DFT results

Calculations on trigonal Co2O7Rb2Si2 (P-31m) with PBE+U yield a lattice parameter a of 5.230 angstrom and a unit-cell parameter c of 6.728 angstrom.